First-principles data

Li<sub>2</sub>FeTe<sub>2</sub> [P-4m2, tetragonal] (biaxially strained by +1% in the (001) plane) was studied in DFT-LDA (remark: not the ground state), where its total magnetic moment per atom equals 0.80 μB per atom.
Within r2SCAN meta-GGA, NbP [F-43m] (remark: doubtful: it includes the strain energy of another functional's geometry) is found to have a relative energy E<sub>rel</sub> (reference: I41md structure) of 939.7 meV/atom.
GeSi2O6 [C222] (-0.8% biaxial strain in the (010) plane) was studied in GGA-PBEsol (remark: doubtful), where its hole conductivity effective mass (directional harmonic mean) equals 2.914 m_0.
Within PET-OMat-S (machine-learned potential), Sc<sub>2</sub>InGa<sub>3</sub>N<sub>6</sub> [P31m, trigonal] is found to have a C44 of 51.85 GPa, a VRH Poisson's ratio of 0.306, a speed of sound (longitudinal, polycrystalline) of 6.605 km/s, an isotropic aggregate V<sub>S</sub> of 3.492 km/s and a θ<sub>D</sub> from the mean sound velocity of 488.6 K.